| Compound | Space group | Functional | Remark | Result |
|---|---|---|---|---|
| Au2TeBr6 | R-3 | TM | doubtful | hole mass (harmonic mean over directions) 1.380 m_e |
| MgTaRu2 intermetallic | Fm-3m | PBEsol | - | bulk modulus 218 GPa |